Simulation summary

Task: estimate the PBEsol result for a random distribution of silicon vacancies in molybdenum disilicide [I4/mmm] (c = 12.2/100 per lattice site, or 18% relative to Si sites only) (remark: the lattice partly rebuilt itself on relaxing; a cell changed shape, which a film might not allow; not fully relaxed).
Answer: typical Mo–Mo NN distance 3.04 Å, typical nearest-neighbor distance from Mo to Si 2.51 Å and typical Si–Si NN distance 2.52 Å